Computed values

LDA run on Ti3Nb2HfN6 (P312) finished: formation energy = -1.65 eV per atom
r2SCAN+SOC run on Zn5S2Se3 (R-3m) (remark: doubtful: it includes the strain energy of another functional's geometry) finished: formation energy = -0.58 eV per atom
PBEsol run on BiBa4Sb3O10 (P1) finished: formation energy = -2.08 eV per atom
HSE06 run on TaPt (P4/mmm) (remark: doubtful: it includes the strain energy of another functional's geometry) finished: formation energy = -0.76 eV per atom
r2SCAN run on ZnHgCd2Te4 (Cm) finished: formation energy = -0.46 eV per atom
SCAN run on VWSi2 (P-6m2) finished: formation energy = -0.10 eV per atom
WC run on PbTaP (P4/nmm) finished: formation energy = 0.33 eV per atom
SevenNet-l3i5 (machine-learned potential) run on Ta2RhAl3 (P63/mmc) finished: formation energy = -0.59 eV per atom
r2SCAN run on AuRu2Sc3 (P4/mmm) finished: formation energy = -0.77 eV per atom
PET-MAD-S 1.6 (machine-learned potential) run on LiCuHgSiS4 (I-4) finished: formation energy = -0.77 eV per atom
PBEsol run on Cd3PbSSe3 (Pmm2) finished: formation energy = -0.48 eV per atom
r2SCAN+SOC run on Cu2Nb2Sr (I4/mmm) finished: formation energy = 0.34 eV per atom
HSE06 run on Cs4H4TeSSe2 (Cm) finished: formation energy = -0.77 eV per atom
r2SCAN run on Mo2ZrHfN4 (P2/m) finished: formation energy = -1.03 eV per atom
r2SCAN+rVV10 run on PtMnBr6 (R-3) finished: formation energy = -0.84 eV per atom
r2SCAN run on PbCdSe2 (Pmc2_1) finished: formation energy = -0.62 eV per atom
WC run on RbCsH2Cl4 (I422) finished: formation energy = -1.48 eV per atom
PBEsol run on VSi (P213) finished: formation energy = -0.53 eV per atom
PET-OMat-S (machine-learned potential) run on CrCu3 (Pm-3m) finished: formation energy = 0.24 eV per atom
LDA run on AlV6Ge (Pm-3) (remark: doubtful: it includes the strain energy of another functional's geometry) finished: formation energy = -0.24 eV per atom
r2SCAN+SOC run on CaMg2Ga4 (I4/mmm) finished: formation energy = -0.26 eV per atom
r2SCAN+D4 run on In2Ga2Sb3As (P3m1) finished: formation energy = -0.18 eV per atom
PBEsol+D3(BJ) run on Cs2Al2P2S (C2/m) finished: formation energy = -0.86 eV per atom
WC run on LaCo2Ga5 (Immm) (remark: doubtful: it includes the strain energy of another functional's geometry) finished: formation energy = -0.48 eV per atom
MACE-MPA-0 (machine-learned potential) run on Pd2Hf (I4/mmm) finished: formation energy = -0.82 eV per atom
PET-OMat-S (machine-learned potential) run on InPtTi (P6_3/mmc) finished: formation energy = -0.56 eV per atom
PET-MAD-S 1.6 (machine-learned potential) run on AlAg4 (C2/m) finished: formation energy = 0.00 eV per atom
HSE06 run on Al2InCo3 (P4/mmm) finished: formation energy = -0.15 eV per atom
rMS-RPBEl run on Al3GaPAs3 (Cm) finished: formation energy = -0.51 eV per atom
BEEF-vdW run on CuRhScSi2 (I-4m2) finished: formation energy = -0.68 eV per atom
LDA run on B5N3As2 (Imm2) (remark: doubtful: it includes the strain energy of another functional's geometry) finished: formation energy = -0.59 eV per atom
PBEsol run on Rh6Li3SiGe2 (Immm) finished: formation energy = -0.73 eV per atom